## K₅H₃Br₂ (space group #12)
r2SCAN+rVV10 results
valence-band separation E_v1 − E_v2: 0.11 eV

## Na₂SrSnS₄ (space group #161)
r²SCAN results
valence-band separation E_v1 − E_v2: 0.00 eV

## CaSeO4 (space group Cmcm)
r²SCAN results
valence-band separation E_v1 − E_v2: 0.00 eV

## tetragonal tungsten bronze Ba₃ZrTa₄O₁₅
r²SCAN results
valence-band separation E_v1 − E_v2: 0.00 eV